PW6B95-D3(BJ)//ωB97X-D3(BJ) gives the gas-phase ligand exchange BCl3 + AlI3 → BCl2I + AlClI2 (remark: not checked against measurements) a ΔH_r(T = 298 K) of 19.7 kJ/mol. ωB97M-V//PBE0-D3(BJ) predicts that the gas-phase reaction W(OEt)6 + H2O → W(OH)(OEt)5 + EtOH (remark: not checked against measurements) has a 298 K reaction enthalpy of 17.5 kJ/mol, a ΔG_rxn at 298 K and 1 bar of 7 kJ/mol, a ΔG_rxn at 500 K and 1 bar of -2 kJ/mol and a ΔG_rxn at 700 K and 1 bar of -10 kJ/mol. CCSD(T)//PBE0-D3(BJ) predicts that the gas-phase reaction Ga(OEt)3 + HF → GaF(OEt)2 + EtOH (remark: not checked against measurements) has a 298 K reaction enthalpy of -16.8 kJ/mol. CCSD(T)//PBE0-D3(BJ) predicts that the gas-phase reaction SiH3(NEt2) + H2O → SiH3(OH) + HNEt2 (remark: not checked against measurements) has a 298 K reaction enthalpy of -40.8 kJ/mol. PW6B95-D3(BJ)//ωB97X-D3(BJ) predicts that the vapor-phase conversion of HfI4 and AlH(CH3)2 into HfHI3 and Al(CH3)2I by exchange of ligands (remark: not checked against measurements) has a ΔH_r(T = 298 K) of 34.2 kJ/mol. CCSD(T)//PBE0-D3(BJ) gives the gas-phase reaction SiMe3(tBu) → SiHMe3 + Me2C=CH2 (remark: not checked against measurements) a 298 K reaction enthalpy of 102.8 kJ/mol. ωB97M-V//PBE0-D3(BJ) gives the gas-phase reaction ZnCl(NMe2) → ZnHCl + MeN=CH2 (remark: not checked against measurements) a 298 K reaction enthalpy of 83.4 kJ/mol, a ΔG_rxn at 298 K and 1 bar of 40 kJ/mol, a ΔG_rxn at 500 K and 1 bar of 9 kJ/mol and a ΔG_rxn at 700 K and 1 bar of -23 kJ/mol. ωB97M-V//PBE0-D3(BJ) predicts that the gas-phase reaction TiCp(NMe2)3 + H2O → Ti(NMe2)3(OH) + CpH (remark: not checked against measurements) has a 298 K reaction enthalpy of 1.1 kJ/mol, a ΔG_rxn at 298 K and 1 bar of -17 kJ/mol, a ΔG_rxn at 500 K and 1 bar of -28 kJ/mol and a ΔG_rxn at 700 K and 1 bar of -39 kJ/mol. PW6B95-D3(BJ)//ωB97X-D3(BJ) predicts that the gas-phase ligand exchange Cu(iPr-amd) + SiH3N(CH3)2 → Cu(N(CH3)2) + SiH3N(C(CH3)(NCH(CH3)2))(CH(CH3)2) (iPr-amd: N,N'-diisopropylacetamidinate) (remark: not checked against measurements) has a ΔH_r(T = 298 K) of 81.1 kJ/mol. PBE0-D3(BJ)//ωB97X-D3(BJ) gives the gas-phase addition of SiH4 to WO2Cl2 to form WO(SiH3)(OH)Cl2 (remark: not checked against measurements) a ΔH_r(T = 298 K) of 31.0 kJ/mol. ωB97M-V//PBE0-D3(BJ) predicts that the gas-phase reaction AsH2I → AsH + HI (remark: not checked against measurements) has a 298 K reaction enthalpy of 192.9 kJ/mol, a ΔG_rxn at 298 K and 1 bar of 155 kJ/mol, a ΔG_rxn at 500 K and 1 bar of 130 kJ/mol and a ΔG_rxn at 700 K and 1 bar of 104 kJ/mol. CCSD(T)//ωB97X-D3(BJ) gives PtCl2(CO)2 + HN(CH3)2 → Pt(N(CH3)2)Cl(CO)2 + HCl (protonolysis, gas phase) (remark: the same calculation in ωB97M-V missed its lab check on transition metals' reaction enthalpies) a ΔH_r(T = 298 K) of 71.3 kJ/mol. r2SCAN-D4//ωB97X-D3(BJ) gives the gas-phase reaction Si(CH3)3(NHSi(CH3)3) + SiH3OH → Si(CH3)3(OSiH3) + Si(CH3)3(NH2) (second reactant: a molecular model of a lone silanol, in its smallest model; surface modeled: silica) (remark: not checked against measurements) a ΔH_r(T = 298 K) of -55.8 kJ/mol. PW6B95-D3(BJ)//ωB97X-D3(BJ) predicts that the gas-phase reaction Al(CH3)3 + cyclo[OSiH2OSiH2OSiH2OSiH2] → Al(OSiH2OSiH2OSiH2OSiH2CH3)(CH3)2 (second reactant: a molecular model of a siloxane ring of four Si; surface modeled: silica) (remark: not checked against measurements; the new group bends back onto the metal, which a surface may not allow) has a ΔH_r(T = 298 K) of -125.2 kJ/mol. r2SCAN+rVV10//PBE0-D3(BJ) predicts that the gas-phase reaction Al(MeCp)I2 → AlHI2 + cyclo[C(CH2)CHCHCHCH] (remark: not checked against measurements) has a ΔH_r(T = 298 K) of 214.4 kJ/mol. PBE0-D3(BJ)//ωB97X-D3(BJ) predicts that the gas-phase reaction MoCl5 + Si(OH)2(OSiH3)2 → Mo(OSi(OH)(OSiH3)2)Cl4 + HCl (second reactant: a molecular model of a geminal silanol; surface modeled: silica) (remark: not checked against measurements) has a ΔH_r(T = 298 K) of -44.2 kJ/mol. RPBE//PBE0-D3(BJ) predicts that the gas-phase reaction Co(Me-amd)2 → Co + CH3NC(CH3)N(CH3)N(CH3)C(CH3)NCH3 (Me-amd: N,N'-dimethylacetamidinate) (remark: not checked against measurements; a ground state's spin is unsure) has a ΔH_r(T = 298 K) of 423.1 kJ/mol. ωB97M(2)//PBE0-D3(BJ) gives the gas-phase reaction FeCp2 + HF → FeCpF + CpH (remark: not checked against measurements; far from the other functionals) a 298 K reaction enthalpy of 274.3 kJ/mol. PBE0-D3(BJ) predicts that the gas-phase reaction Rh(allyl)(C2H4)2 + H2 → RhH(C2H4)2 + propene (remark: not checked against measurements) has a 298 K reaction enthalpy of 63.8 kJ/mol and a ΔrS(298 K, 1 bar) of 74 J/(mol K). ωB97M(2)//PBE0-D3(BJ) predicts that the gas-phase reaction La(iPr-fmd)3 + H2O → La(OH)(iPr-fmd)2 + HiPr-fmd (iPr-fmd: N,N'-diisopropylformamidinato) (remark: not checked against measurements) has a 298 K reaction enthalpy of 32.5 kJ/mol. r2SCAN-D4//PBE0-D3(BJ) predicts that the gas-phase reaction SeH(OSiMe3) → Se + SiMe3(OH) (remark: not checked against measurements) has a 298 K reaction enthalpy of 93.1 kJ/mol. PBE0-D3(BJ)//ωB97X-D3(BJ) predicts that the gas-phase formation of BCl2SiH3 and SiH3Cl from BCl3 and Si2H6 by silylation (remark: not checked against measurements) has a ΔH_r(T = 298 K) of 9.0 kJ/mol. optB88-vdW//PBE0-D3(BJ) predicts that the gas-phase reaction Ru(MeCp)2 → Ru(MeCp) + MeCp (remark: not checked against measurements) has a ΔH_r(T = 298 K) of 550.7 kJ/mol. PBE0-D3(BJ) gives the gas-phase reaction Ga(dmap)3 + H2O → Ga(OH)(dmap)2 + Hdmap (dmap: 1-dimethylamino-2-propoxo) (remark: not checked against measurements) a 298 K reaction enthalpy of -2.1 kJ/mol and a ΔrS(298 K, 1 bar) of 59 J/(mol K). PBE0-D3(BJ)//ωB97X-D3(BJ) predicts that the gas-phase protolysis CuCl + HI → CuI + HCl (remark: the same calculation in ωB97M-V missed its lab check on transition metals' reaction enthalpies) has a ΔH_r(T = 298 K) of -45.7 kJ/mol. ωB97M(2)//PBE0-D3(BJ) predicts that the gas-phase reaction Zn(NEt2)2 + HF → ZnF(NEt2) + HNEt2 (remark: not checked against measurements) has a 298 K reaction enthalpy of -46.9 kJ/mol. ωB97M-V//ωB97X-D3(BJ) gives the gas-phase protolysis Al(N(CH3)2)3 + HCOOH → Al(N(CH3)2)2(HCOO) + HN(CH3)2 a ΔH_r(T = 298 K) of -108.1 kJ/mol, a molar Gibbs energy change on reaction at 100 °C and a pressure of 1 bar of -110.6 kJ/mol, a molar Gibbs energy change on reaction at 200 °C and a pressure of 1 bar of -111.3 kJ/mol, a molar Gibbs energy change on reaction at 300 °C and a pressure of 1 bar of -112.0 kJ/mol and a molar Gibbs energy change on reaction at 400 °C and a pressure of 1 bar of -112.6 kJ/mol. ωB97M(2)//PBE0-D3(BJ) gives the gas-phase reaction Ti(C5Me5)(OMe)3 + SiH4 → Ti(C5Me5)H(OMe)2 + SiH3(OMe) (remark: not checked against measurements) a 298 K reaction enthalpy of 46.4 kJ/mol. CCSD(T)//ωB97X-D3(BJ) gives the gas-phase formation of MoO2(SiHCl2)Cl and HCl from MoO2Cl2 and SiH2Cl2 by silylation (remark: not checked against measurements; a species has a lower, rearranged form) a ΔH_r(T = 298 K) of 113.6 kJ/mol. ωB97M-V//PBE0-D3(BJ) predicts that the gas-phase reaction Co(iPr-amd)2 → Co(iPr-amd) + iPr-amd (iPr-amd: N,N'-diisopropylacetamidinate) (remark: not checked against measurements) has a ΔH_r(T = 298 K) of 412.8 kJ/mol. rev-vdW-DF2//PBE0-D3(BJ) gives the gas-phase reaction MoOBr2 → MoBr2 + O (remark: not checked against measurements) a ΔH_r(T = 298 K) of 722.2 kJ/mol. r2SCAN-D4//PBE0-D3(BJ) predicts that the gas-phase reaction MoOF → MoF + O (remark: not checked against measurements) has a ΔH_r(T = 298 K) of 633.1 kJ/mol.